Computed values

Compound	Symmetry	Case	Theory	Remark	Result
CoCl(OH) → Co(OH) + Cl (gas phase)	-	-	r2SCAN-D4//ωB97X-D3(BJ)	not checked against measurements	bond dissociation energy (BDE) at 0 K 4.54 eV
aqueous cleavage of the Ga-O bond of Ga(OH)2(H2O)-OSi(OH)3 (a cluster model of a silicate of Ga) by acid hydrolysis with H3O⁺	-	microsolvated by 3 additional H2O, c(etchant) = 1 mol/L, bond hydrolysis	ωB97M-V/C-PCM//B3LYP-D4	this method missed its lab check; includes the metal's uptake of water; the metal may hold too few waters; forms with a further bridge, which can be much lower, were left out	free energy of the pre-reaction complex with respect to the isolated reactants at 25 °C -5.8 kJ/mol; Gibbs free energy of activation for Ga–O bond cleavage at 25 °C relative to the separated reactants 15.9 kJ/mol; G(product complex) − G(separated reactants) at 25 °C 9.3 kJ/mol
single Ru adatom at an A step (with a square microfacet) of fcc Co(111)	-	-	r2SCAN+rVV10	-	energy at the lower step edge relative to the terrace -0.657 eV
monoclinic HfO2 (P21/c)	-	film constrained in plane to the (001) net of the polar phase, biaxially strained by -3%, in its own energetically favored orientation	HSE06 on r2SCAN+rVV10 geometries	not checked against measurements	highest occupied state relative to that of the polar Pca2_1 film (anion alignment) -0.12 eV; CBO with respect to the polar Pca21 film, aligned at the anions -0.45 eV
wurtzite AlN	P63mc	point defect P_Al, charge -3, spin 1/2, about C1 symmetry, nucleus: N with 3 Al at 1.79 to 1.80 Å, 2.65 Å from the atom with the most spin	DFT-HSE06	this charge is never the stable one	p-orbital spin population in the atom's PAW sphere 0.091 electrons
Si-terminated fluorite CoSi2(111) / 4 atomic planes of bcc Mo(110) / Si-terminated fluorite CoSi2(111) junction	-	stacking sequence from the bottom, 8:15:8 surface-cell match, coherency strain at most 3%, relative azimuthal rotation of close-packed rows between neighbours 5° then 5°, untwinned leads of identical orientation	DFT-r2SCAN	an idealized interface	net areal charge density σ_Bader of the lower CoSi2 -2.2 e/nm²; σ_Bader(Mo) 4.5 e/nm²; Q_Bader/A of the upper CoSi2 -2.2 e/nm²
decomposition of surface-bound Al(CH3)3Br to surface-bound Al(CH3)2Br and CH3 on aluminum-terminated Al3Ti(110)	-	-	RPBE//rev-vdW-DF2	only an estimate, as no saddle converged; further bonds break past the saddle	forward activation barrier from the adsorbed reactant 0.26 eV
a-Ga-Zn-O (cation ratio Ga:Zn = 1:1)	-	Zn atom (neighbours O at 1.93, 1.97 and 2.03 Å; nearest metal Ga at 2.77 Å; 1.91 Å from the defect) at an O vacancy (charge +1; the missing O was bonded to 2 Ga and 2 Zn; nearest metals Ga at 1.9 Å, Zn at 1.9 Å, Zn at 2.5 Å, Zn at 3.0 Å and Ga at 3.1 Å)	HSE06 on r2SCAN geometries	a learned potential made the glass; this form is never the stable one in HSE06	local s spin magnetization inside the PAW sphere 0.029 electrons; p-orbital spin population in the atom's PAW sphere 0.026 electrons; d contribution to the atomic spin moment inside the PAW sphere 0.007 electrons
a-Ga-Zn-O (cation ratio Ga:Zn = 5:1)	-	O atom (bonded to 3 Ga at 1.85 to 1.90 Å), no defects, quench #2	HSE06 on r2SCAN geometries	such values missed their lab check; a learned potential made the glass	¹⁷O NMR quadrupolar coupling parameter C_Q 4.12 MHz
Si0.5Ge0.5(100)-(2×1) with the dangling bond of every dimer atom saturated by one H	-	O atom (in CO; bonded to C) of reacted CO (inserted into a surface Ge-Si bond), surface concentration Γ = 0.82 nm⁻²	HSE06 ΔSCF on r2SCAN+rVV10 geometries	not checked against measurements; one random arrangement of the alloy; other products may be lower; less sure, as electrons probably drifted into a level that the hole pulls down	O 1s BE shift (reference: O attached to C in CO vapor) -6.99 eV
amorphous mixed oxide of indium, gallium and zinc in the atomic proportions 10:1:1	-	O atom (bonded to 3 In and 1 Zn; 3.58 Å from the defect) at interstitial H (charge -1; as a hydroxyl; nearest metals In at 2.6 Å, In at 2.7 Å, In at 2.7 Å, In at 2.8 Å and In at 2.9 Å)	HSE06 on r2SCAN geometries	such values missed their lab check; a learned potential made the glass; it may ionize in a larger cell; metals trap two of the electrons, and in HSE06 such forms are almost never as stable as charge +1	¹⁷O NMR quadrupolar coupling parameter C_Q -2.98 MHz
a single Ru adatom on Ta(110) with Ti in a quarter of its top layer	-	-	transition-state theory on RPBE with PBEsol's prefactor	not checked against measurements; the added element's arrangement is assumed	site-to-site jump frequency per path along the easiest direction at 25 °C 4.2 s⁻¹; site-to-site jump frequency per path along the easiest direction at 100 °C 910 s⁻¹; site-to-site jump frequency per path along the easiest direction at 250 °C 420000 s⁻¹; site-to-site jump frequency per path along the easiest direction at 400 °C 1.3e+07 s⁻¹
gas-phase dissociative ionization e⁻ + GeCl2(NEtMe) → GeCl2⁺ + NEtMe + 2 e⁻	-	-	B2GP-PLYP-D3(BJ)//ωB97X-D3(BJ)	not checked against measurements	Eth (thermochemical, 0 K) 11.38 eV
PtOBr → PtO + Br (gas phase)	-	-	r2SCAN-D4//ωB97X-D3(BJ)	not checked against measurements; a ground state's spin is unsure	bond dissociation energy (BDE) at 0 K 3.04 eV
amorphous InGaZnO4 (cooled at 3 K/ps)	-	Zn atom (bonded to 4 O; 3.04 Å from the defect) at interstitial H (charge -1; as H on metal; nearest metals In at 1.9 Å, In at 2.0 Å, Ga at 2.7 Å, Ga at 2.8 Å and Zn at 3.0 Å)	LAK on r2SCAN geometries	such values missed their lab check; a learned potential made the glass; usually not the lowest form at this charge	electric quadrupole interaction constant C_Q(⁶⁷Zn) -19.3 MHz
Al(CH3CH(CH2)CH3)2(MeC(NMe)2)* dissociation to Al(CH3CH(CH2)CH3)(MeC(NMe)2)* + CH3CH(CH2)CH3* on Al/Ni-terminated NiAl(110)	-	Me-amd: N,N'-dimethylacetamidinate	RPBE//rev-vdW-DF2	-	transition-state energy referenced to the vapour-phase reactant 0.99 eV
amorphous Ta2O5	-	one N2 molecule, at one cell's bottleneck, centred 2.17 Å from the nearest atom of the undisturbed glass, closest contact N to O 2.43 Å	r2SCAN on r2SCAN+rVV10 geometries	not checked against measurements; a learned potential made the glass; what the saddle joins is unconfirmed; the top is approximate, as no saddle converged	permeation activation energy EP (maximum along the most favorable pathway through the glass, measured from the free gas) 2.96 eV; activation energy for diffusion, from the most stable site to the top of the easiest path through the glass 2.38 eV
gaseous Ti(OtBu)3⁺	-	singlet, cation of: tris(tert-butoxo)titanium	ωB97X-D3(BJ)	-	Ti–O distance (center to ligand) 1.727 angstrom; O–Ti–O angle 115 deg
HfSiO4	I41/amd	vacancy of Si, charge +1, spin 3/2, about Cs symmetry, nucleus: O with 1 O at 1.31 Å and 2 Hf at 2.21 to 2.84 Å, 6.54 Å from the atom with the most spin	PBEsol on HSE06 geometries	this charge is never the stable one; a lower, rearranged state exists; the state is in doubt; the ground state is unsure	a_iso(¹⁷O) -5.87 MHz; ¹⁷O axial hyperfine parameter b with A∥ = a + 2b -27.9 MHz; spin density integrated over the atom's Voronoi cell 0.500 electrons
2H-WSe2	P63/mmc	Ru on W's site, with the pure elements as reservoirs	DFT-HSE06	a lower state may be missing; a hybrid suits this metal reservoir poorly; not checked against measurements	formation energy (charge -1, Fermi level at VBM) 3.11 eV
zincblende InP	-	point defect Be_In, charge state -1, free-carrier scattering neglected, defect concentration 1 × 10²⁰ cm⁻³	PBEsol (partly with r2SCAN force constants) + T-matrix and Boltzmann transport	the same calculation in r2SCAN missed its lab check on dopants that give free carriers	LTC at 300 K with the defect modelled solely by its mass difference ΔM 28.6 W m-1 K-1
the gas-phase dissociative electron attachment e⁻ + RuBr2 → RuBr⁻ + Br	-	-	B2GP-PLYP-D3(BJ)//ωB97X-D3(BJ)	not checked against measurements	Eth (thermochemical, 0 K) 1.89 eV
low quartz (SiO2)	-	point defect Sc_Si, charge 0, spin 1/2, about C1 symmetry, nucleus: O with 2 Si at 1.60 to 1.63 Å, 2.52 Å from the atom with the most spin	DFT-HSE06	HSE06, which gave the structure, may spread the hole too far	a_iso(¹⁷O) -4.38 MHz; ¹⁷O axial hyperfine parameter b with A∥ = a + 2b -15.8 MHz; ¹⁷O quadrupole coupling constant -5.06 MHz; asymmetry parameter of the electric-field-gradient (EFG) tensor 0.65; spin density integrated over the atom's Voronoi cell 0.085 electrons; integrated s spin density inside the atomic PAW sphere 0.001 electrons
CH2C adsorbed on the Si-terminated TiSi(210) surface (b < c < a)	-	-	r2SCAN+rVV10//rev-vdW-DF2	the same calculation in rev-vdW-DF2 missed its lab check	ΔE_form (ref. CH4(g) and H2(g)) 2.52 eV